HSE06 gives a neutral nickel vacancy (VNi) (site 3 of 3) in Zr2PdNi3In2 (space group P-4m2, no. 115) (vs. pure elements, 32 atoms/cell) (remark: doubtful: it includes the strain energy of another functional's geometry) a formation enthalpy of 0.73 eV. LDA gives the (001) facet of ZrIn2 (space group I4_1/amd, no. 141) (6.8 Å thick) (remark: doubtful) an electronic DOS in a window of about ±0.2 eV centered on the Fermi energy of 0.528 states/eV per atom. PET-OMAD-S (machine-learned potential) gives the (11-20) facet of KRhSe2 (space group R3m, no. 160) (9.6 Å thick) a specific surface energy of 0.75 J m⁻². EAM (force field) gives ZrCo2Ni4 (space group I4/mmm, no. 139) a volume of 12.1 Å³/atom. LDA predicts that the (11-20) facet of Pb2STe (space group R3m, no. 160) (12.8 Å thick) has an electron affinity (EA) of 3.82 eV. SevenNet-l3i5 (machine-learned potential) predicts that Ca3MgLa2Pt4 (space group C222, no. 21) has a formation energy per atom of -0.80 eV atom⁻¹. HISS predicts that zinc on the aluminum site (Zn_Al) in ScV2AlO6 (space group R3, no. 146) (on 1 of 4 sublattice sites) has a total magnetic moment per cell of 15 μB and a largest on-site spin moment of 1.680 μB. r2SCAN predicts that Be2Cu4SiGeSe8 (space group Imm2, no. 44) has an electronic DOS in a window of about ±0.4 eV centered on the Fermi energy of 0.251 states/eV per atom and a formation energy referenced to the Amm2 phases of BeCu2SiSe4 and BeCu2GeSe4 of -1.222 meV/atom. mBEEF gives a neutral nickel-on-silver antisite defect (NiAg) (site 1 of 2) in PtNi2Ag3O6 (space group C2/m, no. 12) (36-atom supercell) an electronic DOS in a window of about ±0.4 eV centered on the Fermi energy of 0.314 states/eV per atom, a near-EF spin polarization of 70.46 %, a total magnetic moment per cell of 9.726 μB and a largest on-site spin moment of 1.496 μB. r2SCAN+D3(BJ)-ATM+SOC predicts that neutral interstitial nitrogen (N_i) in Ag2Cu (space group P4/mmm, no. 123) (24-atom host supercell, Ag-rich regime) (remark: doubtful: it includes the strain energy of another functional's geometry) has a formation enthalpy of 1.67 eV. MACE-MPA-0 (machine-learned potential) gives phosphorus on the nitrogen site (PN) in K3N (space group P6_3/mcm, no. 193) (on 1 of 6 sublattice sites) a substitution energy of -1.65 eV. r2SCAN gives neutral interstitial hydrogen (H_i) in Ni6In2N (space group P4/mmm, no. 123) (36-atom supercell) a maximum host-atom displacement Δr_max of 0.019 Å. r2SCAN gives gold on the aluminum site (AuAl) in Co2AlSi2 (space group P-3m1, no. 164) (on 1 of 6 sublattice sites) a substitution energy of 2.46 eV. PBEsol predicts that a (100) film of BaZn2InSn (about 9 Å thick (on the ordered crystal's own axes), with Ag for the outermost In) has a mean nearest-neighbour distance of 2.825 Å, a separation of the outermost nuclei along the surface normal of 7.190 Å and a substituent–host nearest-neighbor distance in the film of 2.674 Å. r2SCAN+D3(BJ) gives a neutral phosphorus vacancy (VP) (site 1 of 2) in RbK3Au2P2 (space group Pm, no. 6) (32-atom supercell) (remark: doubtful: the moment doesn't fit the electron count, so bands are partly filled on this k-mesh) a calculated largest spacing between adjacent energy levels near the Fermi level of 0.958 eV and a calculated electronic gap between occupied and empty levels of 0.000 eV. LDA predicts that SnSbAs2 (space group R3m, no. 160) (remark: doubtful: the average over energy may be far from the value at the Fermi level itself, and can even change the other way) has an electronic DOS in a window of about ±0.4 eV centered on the Fermi energy of 0.418 states/eV per atom. optPBE-vdW predicts that Mg2Ir2Al (space group Immm, no. 71) has a volume of 17.2 Å³/atom. LDA predicts that a neutral tellurium vacancy (VTe) (site 2 of 2) in La8Ge3AsTe4 (space group R-3m, no. 166) (vs. pure elements, 32 atoms/cell) (remark: doubtful: it includes the strain energy of another functional's geometry) has a formation enthalpy of 4.31 eV. OFR2 predicts that palladium on the copper site (PdCu) in Pt2CuZn (space group P4/mmm, no. 123) (on 1 of 8 sublattice sites) has an electronic DOS in a window of about ±0.4 eV centered on the Fermi energy of 0.598 states/eV per atom. HSE06 predicts that the (010) facet of SrRhZn (space group Pnma, no. 62) (9.0 Å thick) (remark: doubtful: it includes the strain energy of another functional's geometry) has a specific surface energy of 0.74 J m⁻². HSE06 predicts that MgY2Te4 (space group C2/m, no. 12) has a separation of the closest pair of atoms of 2.910 Å. PBEsol gives a neutral S vacancy (next to 1 Cd and 3 Zn) in Cd2ZnSSe2 (space group P3m1) (36-atom cell, from the pure elements) a formation enthalpy of 2.89 eV. PBEsol gives CoNi5Ga2 (space group I4/mmm, no. 139) an incompressibility of 206 GPa. HSE06 gives the (101) facet of Ti4Pd (space group I4/mmm, no. 139) (9.1 Å thick) a work function φ of 3.24 eV.